Computed values

| Crystal | Symmetry | Method | Mass per unit volume [g/cm^3] | Energy above the convex hull of competing phases [meV/atom] | Cohesive energy (E_coh) [eV per atom] |
|---|---|---|---|---|---|
| tetragonal Sc8Mg48CuLi7O64 | I4/mmm, no. 139 | r2SCAN meta-GGA | 3.68 | 33 | 5.42 |